First-principles data

## amorphous In2O3 (in cells of 150 atoms)
HISS results
remark: a learned potential made the glass; larger cells give narrower gaps
computed bandgap with tail states included: 2.80 eV

## amorphous Ga_1Sn_1O_x
DD-PBE0 results
remark: a learned potential made the glass; larger cells give narrower gaps
computed bandgap with tail states included: 3.62 eV